Calculated properties

Al₂PSb (Pmc2₁), biaxial ε∥ = -1%, (001) plane
functional: DFT-PBEsol
cell volume per atom: 24.1 Å³ per atom

Sc₂TeS (P6₃/mmc), biaxial ε∥ = -3.6%, (0001) plane
functional: DFT (LDA)
cell volume per atom: 18.7 Å³ per atom

ZrV4W (F-43m)
functional: optB88-vdW
cell volume per atom: 15.2 Å³ per atom

CuAl5 (P4/mmm)
functional: rMS-RPBEl
cell volume per atom: 15.5 Å³ per atom